* BaMnGe (space group P4/nmm): PBEsol (remark: doubtful: it relaxed to a cell whose proportions differ from the given one's by over 8%) net magnetic moment 0.76 μB/atom
* Cs2SrMnI4Br2 (space group I4/mmm): TASK net magnetic moment 0.50 μB/atom
* CuRh2Zn (space group I-4m2): LDA net magnetic moment 0.00 μB/atom
* MnPdNi10 (space group C2/m): r2SCAN+rVV10 net magnetic moment 0.95 μB/atom
* FeRhCoSi (space group F-43m), uniaxial strain ∥ [001]: -2%: LDA net magnetic moment 1.11 μB/atom
* Ti2Fe3S4 (space group Cm): PBEsol net magnetic moment 0.63 μB/atom
* ZnCrF6 (space group R-3): PBEsol+SOC net magnetic moment 0.25 μB/atom
* TiNbMn2 (space group P4/mmm): LDA net magnetic moment 0.00 μB/atom
* PrAuPb (space group P63mc): PBEsol+SOC net magnetic moment 0.71 μB/atom
* VAu (space group P4/nmm), on the lattice of TiAu: HISS (remark: doubtful: the cell isn't fully relaxed) net magnetic moment 1.31 μB/atom
* Ba2IrZnO6 (space group Fm-3m), ε_biax = +2% in the (001) plane, all other strains zero: PBEsol (remark: not the ground state) net magnetic moment 0.28 μB/atom
* Cu2CoCrO4 (space group C2/m), +2.4% biaxial strain in the (001) plane: PBEsol net magnetic moment 0.00 μB/atom
* FeCo2Ga (space group Fm-3m), +1.5% strain along the [111] axis, no transverse cell relaxation: SCAN+rVV10 net magnetic moment 1.27 μB/atom; vs experimental value: unstrained FeCo2Ga (Fm-3m): saturation moment per atom 1.3 μB (low temperature compared to Tc, SQUID magnetometry)
* Ni4SnSiO8 (space group F-43m): LDA+U net magnetic moment 0.57 μB/atom
* MnGaO3 (space group P63/mmc): HSE06 net magnetic moment 0.80 μB/atom
* WTi3N4 (space group Pmm2): LDA+SOC net magnetic moment 0.00 μB/atom
* CrAsS4 (space group C2/m): rVV10 net magnetic moment 0.36 μB/atom
* Y2LuCrO (space group P4/mmm), at 15 GPa: r²SCAN net magnetic moment 0.70 μB/atom
* LiTiTe2 (space group P-3m1), same cell size and shape as LiScTe2: GAM net magnetic moment 0.25 μB/atom
* ScIr2Pb (space group Fm-3m): LDA net magnetic moment 0.10 μB/atom
* TiFe2Co2Au (space group Imm2), ε_biax = +2% in the (001) plane, all other strains zero: r²SCAN (remark: doubtful) net magnetic moment 1.23 μB/atom
* Ti2NiAg (space group P4/mmm), same cell size and shape as Sc2NiAg: HSE12s net magnetic moment 0.93 μB/atom
* Cs2MoOF5 (space group I4mm): LDA+U+SOC net magnetic moment 0.11 μB/atom
* LiFeF6 (space group R-3): PBEsol+SOC net magnetic moment 0.37 μB/atom
* V4GeTe8 (space group F-43m): r²SCAN net magnetic moment 0.58 μB/atom
* Ni4Ag (space group C2/m): LDA net magnetic moment 0.44 μB/atom
* Mn2CSb (space group P63/mmc), same cell size and shape as Nb2CSb: r²SCAN net magnetic moment 1.76 μB/atom
* LaMnBiO6 (space group P312): r²SCAN (remark: not the ground state) net magnetic moment 0.33 μB/atom
* Na2AuCoO4 (space group Cm), ε_biax = +1.5% in the (100) plane, all other strains zero: HSE12s net magnetic moment 0.00 μB/atom
* Fe2Pd5Pt (space group I4/mmm): rVV10 net magnetic moment 1.07 μB/atom
* Cd2MnI5Cl (space group Cm), +3% strain along the [100] axis, no transverse cell relaxation: MVS net magnetic moment 0.56 μB/atom
* Co4GaSn3 (space group Pmmm): r²SCAN net magnetic moment 0.43 μB/atom